{"compound": "reaction RhCp(CO)2* + O* → Rh(cyclo[CCHCHCHCH])(CO)2* + OH* on Rh(211) precovered with 7.9 O per nm²", "system": "surface cell area 1.78 nm²", "method": "r2SCAN+rVV10//rev-vdW-DF2", "remark": "the same calculation in rev-vdW-DF2 missed its lab check on clean surfaces' barriers; the layer rearranges into a higher form than its reference, and a lower one may exist; an adsorbate's ring lies on the surface, and has nearly left its metal; the barrier may be too high, as the path starts above the reactants' lowest state; the slab's lower magnetic state isn't used", "activation barrier with respect to the separately adsorbed reactants [eV]": 1.75}
{"compound": "2H-phase MoTe2 (P63/mmc) with 4.17% Hf-for-Mo substitution (dopant concentration 5.4×10²⁰ cm⁻³)", "system": "bulk layered crystal, periodic neutral dopants, undoped r2SCAN+rVV10 lattice, site symmetry mm2, no SOC", "method": "LAK on r2SCAN+rVV10 geometries", "remark": "not checked against measurements; another form is close in energy, and other methods may prefer it", "height of the K conduction valley above the conduction band minimum, undoped host [eV]": 0.172, "change on doping in the energy of the conduction valley at K relative to the band edge [eV]": 0.011, "depth of the K valence valley below the VBM, undoped host [eV]": 0.025, "change upon doping in how far the K valence valley lies below the VBM [eV]": -0.041}
{"compound": "wurtzite gallium(III) nitride", "system": "fluorine-indium pair (F_N–In_Ga), Cs-symmetric defect, net charge +2", "method": "RPBE at r2SCAN's lattice", "F–Ga separation averaged over 3 neighbours of the defect's fluorine atom (72-site supercell, single-k-point sampling) [angstrom]": 2.188}
{"compound": "regular Si-O bond near the interface of SiO2 on the polar faces of 4H-SiC (model 4)", "system": "1.4 Å into the amorphous SiO2 from interface 1, the Si face, (0001), of 4H-SiC against SiO2, total charge 0, reaction: Si-O + H2O → Si-OH + H-O", "method": "r2SCAN+rVV10", "remark": "one path at one site in one model; not checked against measurements", "ΔE‡ (forward) [eV]": 1.45, "reverse activation energy [eV]": 0.63, "reaction energy, ΔE [eV]": 0.81}
{"compound": "F on N's site with added H near the interface of SiO2 on the polar faces of GaN", "system": "d = 3.2 Å into GaN, interface 1: Ga-polar GaN(0001)/SiO2", "method": "HSE06", "remark": "one site in one model; an unsure charge correction; its depth differs with its charge; not checked against measurements", "H binding energy E_b (free-atom reference, E_F at the GaN VBM, positive = bound) [eV]": 3.13}
{"compound": "Si2N2O", "space_group": "Cmc21", "system": "N on O's site next to N on O's site, charge +2, atom: Si with 4 N at 1.68 to 1.95 Å, 1.9 Å from the defect", "method": "r2SCAN", "ground-state Bader charge of Si [e]": 3.05, "Bader charge difference Δq of Si (defective minus pristine crystal) [e]": -0.08}
{"compound": "m-hafnia", "system": "calcium-tantalum pair (Ca_Hf–Ta_Hf), charge-state-specific ground-state geometry", "method": "r2SCAN", "remark": "the pair may not be bound; not checked against measurements", "V_rel (q = -3, E_F = VBM) [Å3]": 12.7, "relaxation volume for q = -3, E_F at the CBM [Å3]": 10.1}
{"compound": "a-In–Ga–Zn–O with cation ratio In:Ga:Zn = 1:4:1", "system": "O atom (bonded to 1 In, 2 Ga and 1 Zn; 2.77 Å from the defect) at interstitial H (charge -1; as H on metal; nearest metals Ga at 1.6 Å, Ga at 1.8 Å, Zn at 2.8 Å, Ga at 3.1 Å and In at 3.2 Å)", "method": "r2SCAN", "remark": "not checked against measurements; a learned potential made the glass; usually not the lowest form at this charge; without the cell's charged background, about 0.2 eV higher per unit of positive charge; with the core hole its sign may differ", "O 1s BE shift (initial state only) vs. mean O BE of the defect-free film [eV]": 0.23, "O 1s binding energy shift without final-state effects, relative to the same atom in the absence of the defect [eV]": 0.26}
{"compound": "amorphous In-Ga-O with In:Ga = 2:1", "system": "In atom (bonded to 6 O at 2.09 to 2.28 Å), pristine, quenched model 6", "method": "r2SCAN", "remark": "such values missed their lab check, which had only other elements; a learned potential made the glass", "C_Q(¹¹⁵In) [MHz]": -95, "asymmetry η_Q of the quadrupole coupling tensor": 0.69}
{"compound": "germanium-I", "system": "substitutional bismuth, charge-state-specific ground-state geometry", "method": "r2SCAN", "V_rel (q = +1, E_F = VBM) [Å3]": 18.0, "relaxation volume for q = +1, E_F at the CBM [Å3]": 25.5, "linear strain dependence of the formation energy under in-plane biaxial tension on (001), defect charge +1, Fermi level pinned at the valence band edge [meV/%]": -105, "strain sensitivity of the charged-state formation energy at the VBM, q = +1, uniaxial tensile stress along [110], signed per unit tensile strain [meV/%]": -52}
{"compound": "alpha-Al2O3(1-102) bearing 8.2 terminal F/nm² and 8.2 bridging F/nm² after fluorination", "system": "etch step *AlF + *O + HF(g) + HF(g) → *AlF-F + *O-H + HF(g), where F is shared with Al (HF splitting its H-F bond over AlF and O, with a second HF as the proton's relay), at a site with one Al that starts bonded to O at 1.83, O at 1.85, O at 1.88, O at 1.94, O at 2.00 and F at 1.93 Å, 1.22 nm² cell", "method": "r2SCAN+rVV10", "remark": "the saddle covers only a later part of the step; the surface is metastable, as it has a lower form", "Al-F distance at the transition state (a bond that the reaction forms) [Å]": 2.72, "F-H distance at the transition state (a bond that the reaction forms) [Å]": 1.54, "O-H distance at the transition state (a bond that the reaction forms) [Å]": 0.99, "transition-state F-H bond length, shorter of the two bonds broken [angstrom]": 0.97, "transition-state F-H bond length, longer of the two bonds broken [angstrom]": 1.85}
{"compound": "Li substituting for Zr in amorphous Cu50Zr50", "system": "mean value over the sites sampled", "method": "r2SCAN", "remark": "a learned potential made the glass", "electrons lost by Li according to Bader charge analysis [e]": 0.84, "V_Bader(Li) [Å3]": 3.5, "atomic magnetic moment of Li [μB]": 0, "distance between Li and the closest atom [angstrom]": 2.60}
{"compound": "interstitial O near the interface of GeO2 on Ge(001)", "system": "1.2 Å into the Ge from interface 1, bonded to 2 Ge at charge 0, bonded to 2 Ge at charge -2", "method": "HSE06", "remark": "one site in one model; its rebonding leaves an atom further out short of a bond; not converged with the cell's size; its depth differs with its charge; this method missed its lab check", "effective correlation energy U_eff at charge state -1 [eV]": -1.10}
{"compound": "rhombohedral bismuth(III) selenide", "space_group": "R-3m, no. 166", "system": "nickel-for-bismuth substitution, at the chemical-potential limit giving the lowest formation energy, Δμ(Ni) = -0.5 eV, Δμ(Bi) = -0.67 eV (elemental references)", "method": "r2SCAN+rVV10 with HSE06 band edges", "remark": "not checked against measurements", "formation energy (charge -1, Fermi level at VBM) [eV]": 1.38, "formation energy (charge -3, Fermi level at VBM) [eV]": 3.75, "formation energy with the Fermi level at midgap [eV]": 0.98}
{"compound": "reaction Al(iPr-amd)Cl* → AlCl* + iPr-amd* on Al/Cu-terminated θ-CuAl2(101)", "system": "iPr-amd: N,N'-diisopropylacetamidinate", "method": "harmonic transition-state theory on r2SCAN+rVV10//rev-vdW-DF2", "remark": "the same calculation in rev-vdW-DF2 missed its lab check on barriers", "log10 of the forward rate constant in s⁻¹ at 200 °C": -3.1, "log10 of the forward rate constant in s⁻¹ at 300 °C": -0.4, "log10 of the forward rate constant in s⁻¹ at 400 °C": 1.6, "lg(k_rev/s⁻¹) at 300 °C, site-normalised, unit coverages": 3.1}
{"compound": "the aqueous cleavage of the Mo-O bond of MoO2(OH)-OMoO2OH (a cluster model of MoO3) by H3PO4", "system": "3 further explicit waters, etchant at 1 mol/L, a path on which the metal first binds the new group", "method": "PBE0-D3(BJ)/SMD//B3LYP-D4", "remark": "this method missed its lab check; the change with temperature is unreliable; the metal has fewer neighbors than in many solids, so may react far more easily than its film; the metal may hold too few waters; ωB97M-V's barriers on metals are below measured ones; forms with a further bridge, which can be much lower, were left out", "common logarithm of the transition-state theory (TST) rate per bond per second in 1 molar etchant at 80 °C": 7.6, "common logarithm of the transition-state theory (TST) rate per bond per second in 1 molar etchant at 160 °C": 7.0}
{"compound": "Si(110) covered with hydrogen except at the reacting site", "system": "band of the bend of SiH bonded to three Si (4 modes per cell) at the reacting site before the step Br* + H* → HBr(g) (at two bonded surface atoms (Ge-Br and Ge-H)), cell area 1.3 nm²", "method": "r2SCAN+rVV10", "lower end of the band's harmonic frequency range [cm⁻¹]": 609, "max. harmonic freq. in the band [cm⁻¹]": 639}
{"compound": "one adsorbed In atom on an Al(100) substrate", "method": "transition-state theory on r2SCAN+rVV10", "remark": "this method missed its lab check on barriers; the prefactor is assumed, and may be tenfold off", "k_ex per path, adatom ↔ surface atom (T = 25 °C) [s⁻¹]": 960, "k_ex per path, adatom ↔ surface atom (T = 100 °C) [s⁻¹]": 70000, "k_ex per path, adatom ↔ surface atom (T = 250 °C) [s⁻¹]": 9.4e+06, "k_ex per path, adatom ↔ surface atom (T = 400 °C) [s⁻¹]": 1.4e+08}
{"compound": "Co(tmeda)Cl2 adsorbed on Co/Si-terminated CoSi(100) precovered with 20.5 Co per nm²", "system": "1.56 nm² cell, tmeda: tetramethylethylenediamine", "method": "RPBE//rev-vdW-DF2", "remark": "the same calculation in rev-vdW-DF2 missed its lab check on clean surfaces; may include the slab's own magnetism; an adsorbed state may be short-lived; it may split as it lands; the clean surface was searched harder than the layer; it binds differently on the clean surface", "change in adsorption energy relative to the clean surface (positive = weaker binding) [eV]": 0.05}
{"compound": "ScAl intermetallic", "space_group": "Pm-3m, no. 221", "system": "vacancy-assisted nickel migration, Al-site substitutional–vacancy pair, vacancy also on the Al site", "method": "RPBE on r2SCAN geometries", "remark": "not checked against measurements; the whole cell distorts, so it may depend on the cell's size; activation energies built on it missed their lab check", "activation energy for migration in three dimensions [eV]": 2.10, "highest saddle-point energy for solute jumps, relative to the most stable solute–vacancy pair [eV]": 2.10}
{"compound": "a-In–Ga–Zn–O with cation ratio In:Ga:Zn = 10:1:1", "system": "H atom (neighbours In at 1.73 Å (which has 4 O); nearest O at 2.69 and 2.83 Å) at an O vacancy holding two H (charge 0; as two H on metals; the missing O was bonded to 3 In and 1 Ga; nearest metals Ga at 1.8 Å, In at 2.3 Å, In at 2.4 Å, In at 2.5 Å and In at 3.6 Å)", "method": "LAK on r2SCAN geometries", "remark": "such values missed their lab check, which had only other elements; a learned potential made the glass; includes a lasting rearrangement of the glass", "²H quadrupole coupling C_Q (eQV_zz/h) [MHz]": 0.062, "asymmetry η_Q of the quadrupole coupling tensor": 0.02}
{"compound": "m-phase Hf0.5Zr0.5O2 (P21/c) with a titanium content of 12.5% of all cations", "system": "on a (111) polar-phase template at 0% epitaxial strain, in its own energetically favored orientation, one Hf14Zr14Ti4O64 quasirandom configuration", "method": "r2SCAN+rVV10", "remark": "the monoclinic phase is strongly distorted", "average bond length of O [angstrom]": 2.096}
{"compound": "amorphous InGaZnO4", "system": "O atom (bonded to 1 In and 3 Zn; 3.47 Å from the defect) at an O vacancy holding one H (charge -1; as H on metal; the missing O was bonded to 2 Ga and 1 Zn; nearest metals Ga at 1.4 Å, Zn at 1.9 Å, Ga at 2.3 Å, Ga at 3.0 Å and Zn at 3.4 Å)", "method": "HSE06 on r2SCAN geometries", "remark": "such values missed their lab check; a learned potential made the glass; it may ionize in a larger cell; metals trap two of the electrons, and in HSE06 such forms are almost never as stable as charge +1", "oxygen-17 quadrupolar coupling C_Q [MHz]": -2.96}
{"compound": "Zr_Zn-doped Zn2SnO4 (P4122) at 12.5% site fraction, 3.1×10²¹ Zr/cm³", "system": "neutral dopants in a periodic supercell, site with 4 O neighbours, lattice fixed at the undoped host's r2SCAN values, site symmetry 1", "method": "r2SCAN", "remark": "not checked against measurements; the host is distorted throughout the cell; another form is close in energy, and other methods may prefer it", "⟨d_NN⟩ around Zr [angstrom]": 2.185, "smallest interatomic separation between Zr and its nearest neighbors (NN) [angstrom]": 1.975, "max. Zr NN distance [angstrom]": 2.690, "shift of Zr away from its nominal lattice site [angstrom]": 0.82, "average nearest-neighbor distance of the replaced atom in the undoped crystal [angstrom]": 1.994, "mean lattice strain Δa/a on cell relaxation [%]": 1.199}